Calculations on ZnInAsTe (#160) with HSE yield an atomic volume of 28.7 Å³/atom.

Calculations on Li2CuPS4 (I-4) with GGA-PBEsol yield a formation enthalpy of -0.75 eV per atom.

With GGA-PBEsol, we obtain for B<sub>2</sub>CS (#122) an elastic stiffness c13 of 108.1 GPa, an elastic stiffness c33 of 478.5 GPa, an elastic stiffness c44 of 249.2 GPa, a ν<sub>H</sub> of 0.130, a speed of sound (longitudinal, polycrystalline) of 12.79 km/s and a shear sound speed (polycrystalline) of 8.340 km/s.

With TM, we obtain for Co2Ir2Ni (Cm) (remark: doubtful: it includes the strain energy of another functional's geometry) a formation energy referenced to the I4/m phases of Ir<sub>4</sub>Ni and Co<sub>4</sub>Ni of 38.98 meV per atom.

With r²SCAN, we obtain for SrRu<sub>2</sub>Si<sub>2</sub> (#139) a DOS within ~0.2 eV of E<sub>F</sub> of 0.386 states/eV per atom, a directionally averaged bare plasma frequency of 2.937 eV, an in-plane Drude plasma frequency of 3.096 eV, a c-axis Drude plasma frequency of 2.587 eV, an orientation-averaged ρλ product of 25.65 10⁻¹⁶ Ω m² and a basal-plane ρλ of 22.98 10⁻¹⁶ Ω m².

Calculations on SrVAsO<sub>6</sub> (#149) with GGA-PBEsol yield an elastic stiffness c33 of 127.7 GPa, an elastic stiffness c44 of 42.17 GPa, a ν<sub>H</sub> of 0.319, a speed of sound (longitudinal, polycrystalline) of 6.188 km/s, a shear sound speed (polycrystalline) of 3.192 km/s and a Debye temperature from elastic constants of 457.2 K.

Calculations on ordered In<sub>0.8</sub>Al<sub>0.2</sub>As<sub>0.8</sub>Sb<sub>0.2</sub> (#160) with HSE yield a computed bandgap energy of 0.00 eV.

With B1WC, we obtain for AsNO (#9) (constrained to the PNO lattice) a computed minimum direct band gap of 4.865 eV.

Calculations on AuAg<sub>4</sub> (#87) (P = 2.5 GPa) with HSE yield a lowest optical phonon frequency at Γ (imaginary shown as negative) of 89.16 cm^-1.

Calculations on SnB<sub>2</sub>O<sub>3</sub>F<sub>2</sub> (#157) with RPA@r2SCAN yield a formation enthalpy of -2.51 eV per atom.

With HSE, we obtain for Fe2Ga2Ge (P-3m1) (remark: not the ground state) a DOS within ~0.2 eV of E<sub>F</sub> of 0.329 states/eV per atom, a spin polarisation of the electronic states near the Fermi level of -1.19 % and a maximum site-projected spin moment of 2.892 μB.

Calculations on LaSc<sub>2</sub>H<sub>3</sub>At<sub>6</sub> (#8) with r2SCAN+D3(BJ) yield a density of 7.465 g cm⁻³, a mean NN distance of 2.634 Å, a unit cell dimension a of 6.954 Å, a b of 12.05 Å, a c-axis length of 8.251 Å and a lattice angle β of the conventional cell of 106.3 degrees.